{"formula": "ThSc2Mg", "sg": "Fm-3m", "xc": "r2SCAN", "remark": "the magnetic order is undecided", "magnetic moment [μB per atom]": 0.41}
{"formula": "orthorhombic Hf2AgN", "sg": "Cmcm, No. 63", "xc": "HSE06", "magnetic moment [μB per atom]": 0.00}
{"formula": "tetragonal ZrCuAl2", "sg": "P4/mmm, No. 123", "xc": "r2SCAN", "magnetic moment [μB per atom]": 0.00}
{"formula": "hexagonal Pd5AgSn3", "sg": "P6_3/mcm, No. 193", "xc": "r2SCAN", "magnetic moment [μB per atom]": 0.00}
{"formula": "monoclinic Sr3Ga2P4", "sg": "C2/c, No. 15", "xc": "r²SCAN+rVV10", "magnetic moment [μB per atom]": 0.00}
{"formula": "orthorhombic Ca2PdO3", "sg": "Immm, No. 71", "xc": "r2SCAN", "magnetic moment [μB per atom]": 0.00}
{"formula": "monoclinic ZnAu2SiO4", "sg": "Pc, No. 7", "xc": "r2SCAN", "magnetic moment [μB per atom]": 0.00}
{"formula": "Sr3CaS4", "sg": "Cmmm", "xc": "r2SCAN", "magnetic moment [μB per atom]": 0.00}
{"formula": "rhombohedral Dy3Hg4Cd", "sg": "R-3m, No. 166", "xc": "r²SCAN+rVV10", "remark": "4f moments left out", "magnetic moment [μB per atom]": 0.00}
{"formula": "rhombohedral Sb3AsTe3", "sg": "R-3m, No. 166", "xc": "r2SCAN", "magnetic moment [μB per atom]": 0.00}
{"formula": "Sr2AsBr", "sg": "R-3m", "xc": "r2SCAN", "magnetic moment [μB per atom]": 0.00}
{"formula": "MnNi2", "sg": "Cmmm", "xc": "r2SCAN", "remark": "the magnetic order is undecided", "magnetic moment [μB per atom]": 1.62}
{"formula": "hexagonal BaGa(BO3)F2", "sg": "P6_3/m, No. 176", "xc": "r²SCAN+rVV10", "magnetic moment [μB per atom]": 0.00}
{"formula": "orthorhombic Sr4PdZn3", "sg": "Pmm2, No. 25", "xc": "r2SCAN", "magnetic moment [μB per atom]": 0.00}
{"formula": "orthorhombic (NO2)SbF6 (nitryl hexafluoroantimonate)", "sg": "Cmmm, No. 65", "xc": "optB86b-vdW", "magnetic moment [μB per atom]": 0.00}
{"formula": "BaPdSb2", "sg": "P4/nmm", "xc": "r²SCAN+rVV10", "magnetic moment [μB per atom]": 0.00}
{"formula": "monoclinic As2Te3 (arsenic(III) telluride)", "sg": "P2_1/c, No. 14", "xc": "r²SCAN+rVV10", "magnetic moment [μB per atom]": 0.00}
{"formula": "orthorhombic FeGa2O4", "sg": "Imma, No. 74", "xc": "r²SCAN+U+rVV10", "magnetic moment [μB per atom]": 0.00}
{"formula": "monoclinic KAgP2O6", "sg": "P2_1/c, No. 14", "xc": "HSE06", "magnetic moment [μB per atom]": 0.00}
{"formula": "orthorhombic Sc6Cd5Al", "sg": "Cmmm, No. 65", "xc": "r2SCAN", "magnetic moment [μB per atom]": 0.00}
{"formula": "orthorhombic LaTaO4 (lanthanum orthotantalate)", "sg": "Pbca, No. 61", "xc": "HSEsol", "magnetic moment [μB per atom]": 0.00}
{"formula": "orthorhombic TlP5 (thallium pentaphosphide)", "sg": "Pmc2_1, No. 26", "xc": "r2SCAN", "magnetic moment [μB per atom]": 0.00}
{"formula": "orthorhombic Ga15AlMo8O48", "sg": "Fmm2, No. 42", "xc": "r²SCANh", "magnetic moment [μB per atom]": 0.00}
{"formula": "orthorhombic Ho4SiTe3", "sg": "Cmmm, No. 65", "xc": "r²SCAN+rVV10", "remark": "4f moments left out", "magnetic moment [μB per atom]": 0.00}